Simulation summary

| Crystal | Symmetry | System | Functional | Remark | Result |
|---|---|---|---|---|---|
| MgHg2Te3 | Cmc21 | - | PBEsol | without LO-TO splitting | ω_max(Γ) 245 cm⁻¹ |
| PtAu | No. 129 | (1 0 1) facet, thickness t = 10.6 Å | PBEsol | - | mean distance to the closest neighbouring atom 2.717 Å; slab thickness between the outermost nuclei 9.897 Å; shortest interatomic distance d_min 2.631 Å |
| RuPdGa2 | No. 225 | cobalt incorporated on the ruthenium sublattice (Co_Ru), substitution level 1/8 | r2SCAN | doubtful | total magnetic moment per cell 1.29 μB |
| Hf2Pd9Sn | No. 123 | neutral hafnium vacancy defect (v_Hf), 24-site supercell | HSE06 | - | DOS within ~0.4 eV of EF 0.347 states/eV per atom |